Simulation summary

Q: What does r²SCAN+D4 give for a K2BaO2(0001) slab [R-3m, No. 166]?
A: The surface energy σ is 0.05 J/m².

Task: estimate the r²SCAN+rVV10 result for the (10-17) surface of Sr3Mg2As2Se2 [R-3m].
Answer: surface energy σ 0.59 J/m²

Task: estimate the r²SCAN result for the (100) surface of Rb3BO4 [P21/c].
Answer: surface energy σ 0.32 J/m²

Q: What does r²SCAN give for a dibarium ferrite(101) slab [P4/mmm, No. 123]?
A: The surface energy σ is 0.78 J/m².

Task: estimate the r²SCAN result for the (112) surface of CuZn2CoS4 [I-42m].
Answer: surface energy σ 0.73 J/m²

Task: estimate the r²SCAN+rVV10 result for a Ga2Se5(20-1) slab [C2/m, No. 12].
Answer: surface energy σ 0.15 J/m²

Task: estimate the r²SCAN+rVV10 result for a CsY3Te4(0001) slab [R-3m, No. 166] (another cut).
Answer: surface energy σ 0.61 J/m²

Q: What does r²SCAN give for a Cu2CdGeTeS3(11-2) slab [Cm, No. 8]?
A: The surface energy σ is 0.45 J/m².

Q: What does r²SCAN give for the (101) surface of LaCrSi2 [Cmcm]?
A: The surface energy σ is 1.29 J/m².

Q: What does r²SCAN give for a La2InGe2(301) slab [P4/mbm, No. 127]?
A: The surface energy σ is 0.89 J/m².

Task: estimate the r²SCAN result for a BiTh2O2(116) slab [I4/mmm, No. 139].
Answer: surface energy σ 0.99 J/m²

Q: What does PBEsol give for the (201) surface of AcNi2As2 [Pnma] (no spin)?
A: The surface energy σ is 1.12 J/m².

Task: estimate the r²SCAN result for a Ti4AuGa2Al9(112) slab [I4/mmm, No. 139].
Answer: surface energy σ 1.58 J/m²

Q: What does r²SCAN give for an Y2AcSe4(130) slab [Cmcm, No. 63]?
A: The surface energy σ is 0.57 J/m².

Task: estimate the r²SCAN result for a NiCu2Zn(221) slab [P4/mmm, No. 123] (no spin).
Answer: surface energy σ 1.85 J/m²

Task: estimate the r²SCAN+U result for a Cu3Be4Al5O16(010) slab [P-1, No. 2].
Answer: surface energy σ 1.76 J/m²